At the DFT (r2SCAN) level, Cd2Zn2S3Se in Cmm2, orthorhombic (+1.2% uniaxial strain along [010]) shows a longest Zn–X distance (X = first-shell neighbor) of 2.463 Å and an average transverse strain of -0.390 %.